DFT results

Formula; Symmetry; Case; Theory; Remark; Result
Pd₂CuSn₄; R3̄m; at 2 GPa; DFT-PBEsol; -; lowest optical phonon at the zone centre (negative if imaginary) 55.67 cm⁻¹
aluminum monotelluride; R3̄m; -0.75% biaxial strain in the (0001) plane; HSE06+D3(BJ); -; calculated band gap 1.61 eV
Nb₂AlSb₃; P4̄m2; -; optB88-vdW; -; energy of formation -0.26 eV per atom
Ba₂SrCaTa₂O₉; P3̄m1; -; DFT-r2SCAN; -; highest zone-centre vibration of the computed cell 846.7 cm⁻¹
La₂Pd₂Si; Immm; -; SG4; doubtful: the average over energy may be far from the value at the Fermi level itself, and can even change the other way; density of states within about 0.2 eV of the Fermi level 0.463 states/eV per atom
Ga₆PAs₄Sb; P3m1; -; GFN1-xTB (tight binding); -; volume 24.5 Å³ per atom
TiRhCuPb; F4̄3m; -; DFT (LDA); -; volume 15.4 Å³ per atom
HgZn5S4Te2; R3; -; DFT-HSE06; -; energy of formation -0.70 eV per atom
GeSiO4; Cmmm; -2% biaxial strain in the (001) plane; PET-MAD-S 1.6 (machine-learned potential); -; volume 8.3 Å³ per atom
CsRb₂Ir₃S₆; Cm; +2% biaxial strain in the (001) plane, other dimensions held; MS-B86bl; -; "energy relative to the unstrained cell 10.69 meV/atom; mean in-plane stress, positive in tension 3.843 GPa"
Ba₆SrCa₂Zn₃; Cmm2; +3% biaxial strain in the (001) plane, other dimensions held; DFT-PBEsol; -; lowest optical phonon at the zone centre (negative if imaginary) 35.28 cm⁻¹
Cu3Au-type VIr₃; -; -; HISS; without LO-TO splitting; top optical phonon 206 cm⁻¹